Calculated properties

Crystal, Space group, System, Functional, Remark, Result
rock-salt PbSe, Fm-3m, point defect O_Se, r2SCAN+rVV10, -, oxygen Bader net charge at a total defect charge of 0 -1.22 e
clean GaAs(110), -, "neutral O atom on As's site, 1.35 nm² cell", r2SCAN+rVV10, includes a rearrangement of the surface, "Bader charge of O in the topmost layer -1.28 e; O Bader charge, third atomic layer -1.29 e; net Bader charge on the O atom, fourth atomic layer -1.29 e"
ordered GeSe0.75S0.25, P-1, "point defect O_S, alloy with ordered site occupancies", r2SCAN+rVV10, -, oxygen Bader net charge at a total defect charge of 0 -1.26 e